First-principles data

## Σ7 (321)[-111] symmetric tilt grain boundary in bcc Ta
RPBE results
remark: the same calculation in r2SCAN missed its lab check
interfacial energy of the grain boundary: 1.148 J m⁻²

## asymmetric 46.8° grain boundary (1 -12 8)/(14 -3 2) (Σ19) in bcc Mo
r2SCAN results
remark: not checked against measurements
specific grain boundary energy: 2.3 J m⁻²